Sc3TiAs4 (No. 65) by r2SCAN => unscreened Drude ħω_p 3.59 eV, minimum unscreened plasma energy over polarizations 3.39 eV, lowest plasmon energy ħω_pl 17.83 eV, solar absorptance of an opaque sample 56 %, luminous transmittance T_lum for a 10 nm thin film 30 %, spectral width of the hyperbolic regime 0.00 eV
Cs5OCl2F (Cmc21) by r2SCAN+rVV10 => electron effective mass along [100] 0.42 m_e, me* along c 0.43 m_e, effective mass of electrons along the crystallographic b axis 0.44 m_e
La3Ir2Cu2Si4 (No. 71) by r2SCAN => average Bader volume of La 21.3 Å³, average Bader volume of Ir 21.5 Å³, average Bader volume of Cu 18.1 Å³, average Bader volume of Si 17.6 Å³
LaPtGe3 (No. 107) by r2SCAN => interband contribution to ε2 at 3 eV 21, interband contribution to ε2 at 5 eV 6.7
C15H10Cl2N2O2 (No. 2) by r2SCAN+rVV10 => conduction-band effective mass at 16° from [1−10] 1.6 m_e, conduction-band effective mass at 10° from [110] 11 m_e
SrAgW2O8 (No. 2) by r2SCAN => V/N 14 Å³ per atom
PtSn3S8 (No. 166) by r2SCAN+rVV10 => CBM effective mass 0.49 m_e
CaNiRuGe2 (No. 119) by r2SCAN => V/N 17 Å³ per atom
Ca4Pd (No. 72) by r2SCAN => E_form -0.3 eV atom⁻¹
SrZnSb (C2/m) by r2SCAN+rVV10 => E_form -0.8 eV atom⁻¹
CsBiSnS3 (No. 11) by r2SCAN+rVV10 => E_form -0.8 eV atom⁻¹
BaCuP (No. 187) by r2SCAN => real dielectric function ε1(633 nm) 14, optical dielectric constant (imaginary part, 633 nm) 16